Q: What does HSE06 on r2SCAN geometries give for an O atom (bonded to 1 In and 2 Ga; 2.74 Å from the defect) at an O vacancy holding one H (charge -1; as H on metal; the missing O was bonded to 2 In and 2 Ga; nearest metals In at 1.5 Å, Zn at 1.7 Å, In at 2.3 Å, Ga at 2.8 Å and Ga at 3.7 Å) in amorphous indium gallium zinc oxide with an atomic ratio of In:Ga:Zn = 4:2:3 (remark: such values missed their lab check; a learned potential made the glass; metals trap two of the electrons, and in HSE06 such forms are almost never as stable as charge +1)?
A: The C_Q(¹⁷O) is 5.49 MHz.

Q: What does ωB97M-V//ωB97X-D3(BJ) give for electron-attachment-induced NH$_{3}$ loss from gas-phase BCl$_{3}$(NH$_{3}$) giving BCl$_{3}$⁻ (remark: not checked against measurements)?
A: The 0 K thermochemical threshold energy is 0.58 eV.

Task: estimate the rev-vdW-DF2//r2SCAN+rVV10 result for the etch step (*O)3Si(CH3) + HF(g) → (*O)2SiF(CH3) + *OH (HF breaking the Si-O back bond) on amorphous SiO$_{2}$ with a surface Si-CH$_{3}$ density of 4.1 nm⁻² (at the Si that starts bonded to O at 1.61, O at 1.64, O at 1.66 and C at 1.84 Å, whose 1.66 Å bond breaks, 1.45 nm² cell) (remark: not checked against measurements; may include the release of crowding strain; one patch of a glass that a learned potential made; one site of one small amorphous model).
Answer: energy of reaction (infinitely separated reactants to product) -1.62 eV

Q: What does PBE0-D3(BJ)//ωB97X-D3(BJ) give for the gas-phase electron–POBr$_{2}$ collision process yielding the PBr$_{2}$⁺ fragment ion, a neutral O atom and 2 free electrons (remark: not checked against measurements)?
A: The 0 K thermochemical threshold energy is 13.27 eV.

Q: What does HSE06-D3//r2SCAN+rVV10 give for SiMe3(NHSiMe3) adsorbed on β-Si3N4(0001) with 6.0 NH2 and 6.0 NH per nm² (coverage 0.67 per nm², intact) (remark: not checked against measurements)?
A: The adsorbate binding energy E$_{b}$ (more negative = stronger binding) is -0.75 eV.

Q: What does DFT (r2SCAN) give for an In atom (bonded to 6 O; 3.78 Å from the defect) at an O vacancy (charge +2; the missing O was bonded to 2 In and 2 Ga; nearest metals In at 2.2 Å, Ga at 2.4 Å, In at 2.5 Å, Ga at 2.6 Å and Ga at 3.4 Å) in non-crystalline In-Ga oxide of metal composition In:Ga = 3:1 (remark: such values missed their lab check, which had only other elements; a learned potential made the glass; includes a lasting rearrangement of the glass)?
A: The ¹¹⁵In quadrupolar coupling constant C_Q is 167 MHz and the η (EFG) is 0.61.

Q: What does PW6B95-D3(BJ)//ωB97X-D3(BJ) give for the gas-phase reaction HfCl4 + Si(OCH3)(OSiH3)3 → Hf(CH3O)Cl3 + SiCl(OSiH3)3 (second reactant: a molecular model of a methoxy group; surface modeled: silica) (remark: not checked against measurements)?
A: The Δ$_{r}$H(298 K) is 12.4 kJ mol⁻¹.

Task: estimate the scalar-relativistic r2SCAN result for the Na–I pair (neutral atoms, isolated) (lowest electronic state found, head-on collision, by centre-of-mass energy) (remark: not checked against measurements).
Answer: distance of closest approach at 1000 eV 0.520 Å and distance of closest approach at 3000 eV 0.3479 Å

Task: estimate the r2SCAN on r2SCAN+rVV10 geometries result for an unsupported 6-cation-layer HfO$_{2}$ ($\bar{1}$11) slab cleaved from the monoclinic P21/c phase (bare, doped with 1 Y for Hf and 1 interstitial H per 44 Å² cell, dopants in the outermost cation layer) (remark: the same calculation in r2SCAN+rVV10 missed its lab check).
Answer: E$_{seg}$(Y) relative to the slab's central layers (negative means segregation is preferred) -1.943 eV per Y

Task: estimate the r2SCAN+rVV10 result for the reaction Si3H8(g) → Si2H5* + SiH3* (dissociative adsorption) at neighbouring atoms of two dimers in one row (bare Ge and bare Ge) on H/Si(001)-(2×1), H-covered everywhere but the reaction site (2.36 nm² cell) (remark: this method missed its lab check on barriers).
Answer: energy barrier measured from the adsorbed state 0.24 eV, energy of the transition state above the separated reactants -0.30 eV, reverse reaction barrier 2.09 eV and overall energy barrier (largest rise from any state to a later one) 0.24 eV

Q: What does r2SCAN+rVV10//rev-vdW-DF2 give for the splitting of adsorbed H$_{2}$ into 2 adsorbed hydrogen atoms on the rhodium (111) surface carrying 2.5 cyclopentadienyl groups per square nanometer (1.57 nm² cell) (remark: the same calculation in rev-vdW-DF2 missed its lab check on clean surfaces' barriers; an adsorbed state may be short-lived; the slab's lower magnetic state isn't used; the top lies below the separated reactants or products)?
A: The barrier height from the adsorbed reactant to the transition state is -0.01 eV.

Task: estimate the PBEsol + Landauer transport result for interstitial O at the asymmetric 35.4° grain boundary (1 -4 1)/(-11 -4 5) (Σ27) in bcc Mo (site ranked 36 of 87 from the most stable by a learned potential, 0.79 solute atoms per nm²) (remark: the same calculation in r2SCAN missed its lab check on pure metals' clean boundaries).
Answer: ΔRA relative to the clean boundary 0.048 fΩ m², area-specific resistance 0.957 fΩ m², mean electron reflection probability for incidence from the (1 $\bar{4}$ 1) grain 55.0 %, mean electron reflection probability for incidence from the ($\bar{1}$1 $\bar{4}$ 5) grain 54.3 % and Landauer conductance per unit area 0.5712 ×10¹⁵ S/m²

Task: estimate the a collision-limit estimate on r2SCAN-D4//PBE0-D3(BJ) result for the gas-phase reaction LaCp3(NHMe2) → LaCp3 + HNMe2 (remark: not checked against measurements).
Answer: log10 of an upper bound on the high-pressure rate constant in s⁻¹ at 200 °C 9.7, log10 of an upper bound on the high-pressure rate constant in s⁻¹ at 300 °C 11.2 and log10 of an upper bound on the high-pressure rate constant in s⁻¹ at 400 °C 12.2

Task: estimate the DFT (PBEsol) result for interstitial Ni in monoclinic HfO2 (space group P21/c) (charge +2).
Answer: Ni–O interatomic distance (4 closest O neighbours) 1.85 Å, radial force constant k$_{r}$ between Ni and each of its 4 nearest O neighbours 11.7 eV/Å², Ni–Hf interatomic distance (2 closest Hf neighbours) 2.50 Å and radial force constant k$_{r}$ between Ni and each of its 2 nearest Hf neighbours 6.6 eV/Å²

Q: What does rev-vdW-DF2 give for a layer of F adatoms on Si-terminated IrSi (011) (axes b < a < c) (1.57 nm² cell) (remark: the surface itself rearranges; lies above a mixture of thinner and denser layers in rev-vdW-DF2; may be far too high, as forms that rebuild the surface were set aside)?
A: The Φ at 10.2 adsorbates per nm² is 6.97 eV and the Δq$_{Bader}$ per adsorbate (mean, negative for electron gain) at 10.2 nm⁻² is -0.83 e.

Task: estimate the LAK on r2SCAN geometries result for an O atom (bonded to 3 In and 1 Zn; 2.49 Å from the defect) at an O vacancy (charge +2; the missing O was bonded to 3 In and 1 Ga; nearest metals In at 1.7 Å, Ga at 2.5 Å, In at 2.5 Å, In at 2.6 Å and Zn at 3.0 Å) in reduced-density amorphous InGaZnO$_{4}$ (ρ = 5.53 g cm⁻³) (remark: such values missed their lab check; a learned potential made the glass; includes a lasting rearrangement of the glass).
Answer: C_Q(¹⁷O) 3.06 MHz

Q: What does rev-vdW-DF2 give for acac adsorbed on Sc/Si-terminated ScSi(010) (axes c < a < b) (acac: acetylacetonate) (remark: the program warned about an electronic state)?
A: The nearest surface Sc distance from adsorbate O is 2.03 Å, the nearest surface Sc distance from adsorbate C is 2.67 Å, the max. C-C bond length (adsorbate) is 1.52 Å and the length of the C–O bond in the adsorbed state is 1.32 Å.

Q: What does hybrid DFT (HSE06) give for a trivalent carbon defect bonded to three silicon atoms near the interface of SiO$_{2}$ on the polar faces of 4H-SiC (0.8 Å into the 4H-SiC from interface 2, the C face, (000-1), of 4H-SiC against SiO2, total charge +1, reaction: among the atoms of C-H + H in a bond of the channel, a step that breaks C-H and Si-H and forms C-H and C-Si) (remark: one path at one site in one model; the products have a lower arrangement; this method missed its lab check)?
A: The energy of the final state relative to the neutral dangling bond alone, H2 in the gas and a hole at the valence edge of 4H-SiC is -1.86 eV.

Task: estimate the RPBE ΔSCF on r2SCAN+rVV10 geometries result for an O atom (in Cl2MoO; bonded to Mo, and to 2 Co of the surface) of reacted MoOCl4 (split into Cl2MoO (on Co) and 2 × Cl (on Co)) on clean Co(0001) (coverage 1.19 per nm²) (remark: not checked against measurements; other products may be lower).
Answer: O 1s binding energy shift relative to O bonded to Mo in gas-phase MoOCl$_{4}$ (work function of the adsorbate-free surface added) -3.45 eV

Q: What does DFT (r2SCAN) give for nitrogen interstitial at a coherent twin boundary (CTB) lying on (112) in tungsten (space group Im$\bar{3}$m)?
A: The net atomic charge of N from Bader analysis, lowest-energy site in the fault is -1.66 e, the d$_{min}$(N–X) at the minimum-energy site in the fault, X = any neighbouring atom is 2.019 Å, the Bader charge on N in the bulk-like region far from the fault is -1.66 e, the shortest bond length of N in the bulk-like region away from the fault is 1.931 Å and the relaxation volume at a bulk-like site far from the fault plane is 7.4 Å^3.

Q: What does transition-state theory on rev-vdW-DF2//r2SCAN+rVV10 give for tetrakis(tert-butoxo)hafnium adsorbed on bare Ru(0001) (1.57 nm² cell) (remark: this method missed its lab check on desorption)?
A: The Arrhenius activation energy for molecular desorption (250 °C) is 2.15 eV, the log10 of the molecular desorption rate constant in s⁻¹ at 150 °C is -3.0, the log10 of the molecular desorption rate constant in s⁻¹ at 250 °C is 2.0, the log10 of the molecular desorption rate constant in s⁻¹ at 350 °C is 5.3 and the log10 of the molecular desorption rate constant in s⁻¹ at 450 °C is 7.6.

Task: estimate the hybrid DFT (HSE06) result for substitutional P on the Si site in β-silicon carbide (in its lowest form at each charge) (remark: not checked against measurements).
Answer: shift of the defect formation energy on -1.5% hydrostatic volume change, q = +1, Fermi level pinned at the valence band maximum -58 meV, shift of the defect formation energy on +1.5% hydrostatic volume change, q = +1, Fermi level pinned at the valence band maximum 57 meV, formation enthalpy change of the defect in charge state +1 with -2% equibiaxial strain in the (001) plane, Fermi energy at the valence-band edge -13 meV, formation enthalpy change of the defect in charge state +1 with +2% equibiaxial strain in the (001) plane, Fermi energy at the valence-band edge 253 meV, strain-induced shift in formation energy for charge state q = +1 with E$_{F}$ at the valence band maximum, uniaxial stress along [110], ε = -1% 43 meV and strain-induced shift in formation energy for charge state q = +1 with E$_{F}$ at the valence band maximum, uniaxial stress along [110], ε = +1% 67 meV

Q: What does B2GP-PLYP-D3(BJ)//ωB97X-D3(BJ) give for gaseous AsH2(NEt2) (name: (diethylamino)arsine) (remark: not checked against measurements; the ion is at best metastable)?
A: The adiabatic IE is 7.50 eV, the AEA is -0.62 eV and the first VDE of the corresponding monoanion is 1.12 eV.

Q: What does TASK on r2SCAN geometries give for gallium-doped silicon (Fd-3m) with a substitutional dopant concentration of 7.7×10²⁰ cm⁻³ (1.56 at.%) (periodic array of neutral dopants, at the undoped r2SCAN lattice, no spin-orbit coupling) (remark: not checked against measurements)?
A: The host-core-aligned shift of the valence band maximum (VBM) with doping is 0.140 eV, the spectral weight P$_{Km}$(k) of the valence band edge state is 95 %, the Ga share of the VB edge is 5.2 %, the doping-induced conduction band edge shift (aligned at the host cores) is 0.065 eV, the CBM spectral weight is 99 % and the atom-projected weight of Ga at the conduction band edge E$_{C}$ is 1.3 %.

Q: What does DD-RSH-CAM give for As at an interstitial site in Al$_{7}$BN$_{8}$ (space group Cm) (an ordered alloy) (remark: a lower state may be missing; a charge may not be stable; this method missed its lab check)?
A: The transition level ε(+1/0) measured from the VBM is 3.56 eV, the transition level ε(+1/0) measured down from the CBM is 2.36 eV, the transition level ε(0/-1) measured from the VBM is 3.70 eV and the transition level ε(0/-1) measured down from the CBM is 2.21 eV.

Q: What does DFT (r2SCAN) give for an O vacancy in a TiN(001)/amorphous Ta$_{2}$O$_{5}$/TiN(001) stack (5.1 Å from the electrode's outer plane at interface 1, in the amorphous Ta2O5, at a site bonded to 3 Ta, 8.6×10¹³ per cm²) (remark: one site in one model; the oxide holds a little charge at the Fermi level)?
A: The q at E$_{F}$ of the electrode is 2 e.

Q: What does CCSD(T)//ωB97X-D3(BJ) give for the gas-phase dissociation GaMe2(OiPr) → GaMe2 + OiPr (remark: not checked against measurements)?
A: The bond dissociation energy D_0 is 4.32 eV.

Q: What does scalar-relativistic Hartree-Fock give for an isolated pair of neutral S and Sr atoms (lowest electronic state found, relative to the separate atoms) (remark: not checked against measurements)?
A: The two-body interaction energy at 1.1 Å separation is 85.62 eV, the two-body interaction energy at 1.2 Å separation is 57.61 eV, the two-body interaction energy at 1.3 Å separation is 39.24 eV, the two-body interaction energy at 1.4 Å separation is 26.96 eV, the two-body interaction energy at 1.5 Å separation is 18.65 eV and the two-body interaction energy at 1.6 Å separation is 12.88 eV.

Q: What does rev-vdW-DF2 give for the surface reaction CH$_{3}$CH_ads → CH$_{2}$CH_ads + H_ads on TiN(100), N/Ti termination (remark: not checked against measurements)?
A: The reaction energy with each species adsorbed separately is 0.55 eV.

Task: estimate the rev-vdW-DF2 result for the decomposition AlHCl* → AlH* + Cl* over Al-terminated γ-TiAl(110) (remark: this method puts whole depositions too far uphill).
Answer: reaction energy with each species adsorbed separately 0.17 eV

Task: estimate the RPBE result for substitutional Sb on the Al site in scandium trialuminide (space group Pm$\bar{3}$m) (remark: not checked against measurements).
Answer: E$_{f}$ − E$_{f}$,min for Sb sites, Al-rich limit bounded by zero native defect formation energy 0.00 eV, E$_{f}$ − E$_{f}$,min for Sb sites, Sc-rich limit bounded by zero native defect formation energy 0.00 eV and relative formation energy of Sb (most stable site = 0) at chemical potentials midway between the two limits 0.00 eV

Task: estimate the PBE0-D3(BJ)//ωB97X-D3(BJ) result for the gas-phase dissociative ionization e⁻ + Rh(MeCp)2 → Rh(MeCp) + MeCp⁺ + 2 e⁻ (remark: not checked against measurements; a ground state's spin is unsure).
Answer: 0 K thermochemical threshold energy 11.64 eV